Mg6SnAl (space group P4/mmm), on the lattice of Mg6GaAl by DFT (PBEsol) => phonon-limited resistivity at 300 K 6.6 μΩ cm
TaRuAgNi (space group Pmmm, No. 47) by DFT (PBEsol) => phonon-limited resistivity at 300 K 13.8 μΩ cm
Nb3Pd (space group Cmmm) by DFT (r2SCAN) => phonon-limited resistivity at 300 K 19.5 μΩ cm
La2AgGa3 (space group P3m1, No. 156) by DFT (r2SCAN) (remark: doubtful) => phonon-limited resistivity at 300 K 85.6 μΩ cm